chalcopyrite magnesium silicon nitride [I-42d] (-1% uniaxial strain parallel to [001]) was studied in DFT (PBEsol), where its m_e* equals 0.42 m₀.

CuZnSn4O10 [Amm2] was studied in revTPSS, where its m_e* equals 0.23 m₀.

Within DFT (PBEsol), Ga3P2As [P3m1] (sheared by +1.8% between the [1-100] and [0001] axes) (remark: doubtful) is found to have a m_e* of 0.18 m₀.

Within DFT (PBE), TaTi2VO8 [Cm] (remark: doubtful: the gap is so narrow that the bands may be inverted) is found to have a m_e* of 2.34 m₀.

Li4TeSeO8 [Amm2] (-3% biaxial strain in the (001) plane) was studied in DFT (PBEsol), where its m_e* equals 0.67 m₀.

CdZnS2 [P3m1] (at 6 GPa) was studied in r2SCAN+SOC, where its m_e* equals 0.19 m₀.

Ga6P5As [C222] was studied in WC (remark: doubtful), where its m_e* equals 0.15 m₀.

KScZn2F8 [Cm] was studied in DFT (PBE), where its m_e* equals 0.64 m₀.

Within DFT-LDA, RbCaBr2I [Pmma] (-2.4% uniaxial strain parallel to [001]) is found to have a m_e* of 0.33 m₀.

Within DFT (PBEsol), Pb3Hg3S3TeSe2 [P31m] is found to have a m_e* of 0.19 m₀.

Within DFT-LDA, InGaAl2N4 [P-42m] is found to have a m_e* of 0.22 m₀.

yttrium oxide (Y2O3) [P2_1/m] was studied in GLLB-SC, where its m_e* equals 0.96 m₀.

Within LDA+U, BiFeO3 [P4mm] is found to have a m_e* of 0.32 m₀.

W3MoS6Se2 [P3m1] (-1.5% uniaxial strain along [11-20]) was studied in GFN1-xTB (tight binding), where its m_e* equals 0.92 m₀.

Within PBEsol+D3(BJ), Ga3AlP3As [Cm] (remark: doubtful) is found to have a m_e* of 0.35 m₀.

Within LDA+U, Cs2NaBiF6 [Fm-3m] is found to have a m_e* of 1.28 m₀.

Within GLLB-SC, YScGa2O6 [P2_1/c] (ε_biax = -3% in the (001) plane) is found to have a m_e* of 0.46 m₀.

Within WC, monoclinic hafnium oxide [P2_1/c] (at 3 GPa) is found to have a m_e* of 1.23 m₀.

Within GLLB-SC, PbCd5S2Se4 [Cm] (-0.75% uniaxial strain parallel to [010]) is found to have a m_e* of 0.22 m₀.

CaFe2TiO6 [R3] was studied in DFT (PBEsol) (remark: doubtful), where its m_e* equals 4.77 m₀.

CdSn5S6 [Pm] (ε_biax = -0.75% in the (010) plane) was studied in r2SCAN+rVV10, where its m_e* equals 0.40 m₀.

ZnPbSn2O6 [Cm] was studied in DFT (PBE), where its m_e* equals 0.44 m₀.

ordered In0.5Sc0.5N [P-4m2] was studied in DFT (PBE), where its m_e* equals 0.27 m₀.

A two-dimensional crystal of tin dioxide (SnO2) (in-plane uniaxial ε = -1%, ⊥ shortest lattice translation) was studied in DFT (PBEsol), where its m_e* equals 0.36 m₀.